First-principles data

| crystal | system | functional | remark | result |
|---|---|---|---|---|
| interstitial N at the coincidence interface of Si-terminated NiSi2(111) with Ta-terminated WC-type TaN(0001) | one solute atom per 0.88 nm², matched at 7:12 surface cells, rotated by 10.9°, TaN strained by -1% and -1% | r2SCAN | not checked against measurements; an idealized interface, with no sites tried inside the TaN; the host has moments that may be an artifact; the conductor would break within itself first | free surface segregation energy, bulk NiSi2 interstitial site → TaN fracture surface (negative when surface-bound) -4.35 eV |
| interstitial H at the coincidence interface of Si-terminated NiSi2(111) with Ti-terminated TiN(111) | areal solute density 1/0.88 nm⁻², commensurate 7:12 surface cells, θ = 10.9°, ε(TiN) = -2.8%, -2.8% | r2SCAN | not checked against measurements; an idealized interface, with no sites tried inside the TiN; the conductor would break within itself first | free surface segregation energy, bulk NiSi2 interstitial site → TiN fracture surface (negative when surface-bound) -3.03 eV |